Calculated properties

compound, symmetry, system, functional, remark, result
Na3InP2O8, C2/m, -, HISS, -, theoretical widest gap near the Fermi level 6.639 eV; theoretical gap between filled and empty levels 6.639 eV
Cr2Ni9Sn, P4/mmm, "neutral Sn-on-Ni antisite (site 1 of 4), 48-atom cell, from the pure elements", PBEsol, -, formation energy 2.81 eV
copper molybdate-III (010) surface, -, 4.8 Å film, optB88-vdW, not the ground state; doubtful, work function 6.83 eV
La3Cu2Zn intermetallic, No. 123, -, r2SCAN, -, density of states within about 0.2 eV of the Fermi level 0.878 states/eV per atom